DFT results

Compound  Case  Functional  Remark  Hirshfeld moment of Fe [μB]  Net spin moment [μB]
one Fe atom on free-standing pristine monolayer 1T-PtSe2  at the transition state for passing through  r2SCAN+rVV10  the spin state depends on the k-mesh  3.48  4
one Fe atom on free-standing monolayer 1H-MoS2 with a 21.8° tilt boundary of pentagons and heptagons, with Mo-Mo bonds  at the transition state for passing through  r2SCAN+rVV10  the spin state depends on the k-mesh  2.71  4